## rhombohedral Fe2Pd4GaSb [R-3m]
r2SCAN results
density: 9.98 g/cm³
energy above competing phases: 153 meV/atom
cohesive energy: 4.16 eV/atom
states at Fermi level: 0.43 per eV per atom

## YCdSbTe [P3m1]
HSE06 results
energy of formation: -0.94 eV per atom